Simulation summary

crystal	case	method	remark	result
Ir(111) (clean surface)	Ta atom (bonded to 5 Cl, and to 3 Ir of the surface) of intact adsorbed TaCl5, surface coverage 0.98 nm⁻²	RPBE ΔSCF on r2SCAN+rVV10 geometries	its lab check passed, but had no case like this; its calibration, in a metal, may not carry over; less sure for a transition metal in a compound	core-level Ta 4f7/2 binding energy (from the Fermi level, calibrated to one measured line) 24.20 eV
Si$_{0.5}$Ge$_{0.5}$(100)-(2×1) with one H per dimer atom, after substituting F for 0.8 H per nm²	1.23 nm² slab cell	r2SCAN+rVV10	one random arrangement of the alloy	mean Bader charge before the modification (surface Si bonded to 1 F of the added atoms) 0.76 e; mean Bader charge after the modification (surface Si bonded to 1 F of the added atoms) 0.90 e; mean length of the intact back bonds to Ge, Si before the modification (surface Si bonded to 1 F of the added atoms) 2.389 Å; mean length of the intact back bonds to Ge, Si after the modification (surface Si bonded to 1 F of the added atoms) 2.390 Å
Sb-doped 3C-SiC (F-43m) with 3.12% of the Si sites substituted (1.5×10²¹ cm⁻³)	periodic charge-neutral doping, pristine r2SCAN lattice constants, SOC not included	LAK on r2SCAN geometries	not checked against measurements	shift of the valence band edge on doping (aligned at the host's cores) -0.061 eV; spectral weight kept by the valence band edge 99 %; share of the valence band edge on Sb 1.6 %; shift of the conduction band edge on doping (aligned at the host's cores) -0.127 eV; spectral weight kept by the conduction band edge 99 %; share of the conduction band edge on Sb 8.3 %
amorphous In-Ga-Zn oxide (In:Ga:Zn = 1:2:1)	O atom (neighbours Ga at 1.84 Å (which has 3 O), Ga at 1.90 Å (4 O), Ga at 1.92 Å (4 O); 2.83 Å from the defect) at an O vacancy (charge +1; the missing O was bonded to 3 Ga; nearest metals Ga at 1.8 Å, Ga at 1.9 Å, Ga at 2.1 Å, Zn at 2.7 Å and Ga at 3.6 Å)	LAK on r2SCAN geometries	a learned potential made the glass; this form is never the stable one in HSE06	net s spin on the atom (in its PAW sphere) 0.007 electrons; net p spin on the atom (in its PAW sphere) 0.060 electrons
reaction Al(N(CH3)2)3F* → Al(N(CH3)2)2F* + N(CH3)2* on Al-terminated γ-TiAl(110)	-	rev-vdW-DF2	this method missed its lab check	activation barrier from the adsorbed reactant 0.56 eV
gaseous SbOBr2	name: dibromooxoantimony	r2SCAN-D4//ωB97X-D3(BJ)	not checked against measurements; not a one-electron transition, so may not be a spectrum's first strong band	vertical ionization energy 9.98 eV
pair of neutral Zr and La atoms in vacuum	lowest potential curve found, separated-atom asymptote set to zero	scalar-relativistic PBE0	not checked against measurements	interaction energy (2.4 Å apart) -2.788 eV
wurtzite Al0.75Sc0.25N with In on 4.17% of the cation sites	stress-free, one quasi-random Al34Sc12In2N48 cell, single domain	GGA-PBEsol	not checked against measurements	elastic constant C11 304 GPa; elastic constant C12 142 GPa; elastic constant C13 125 GPa; elastic constant C33 231 GPa; elastic constant C44 94 GPa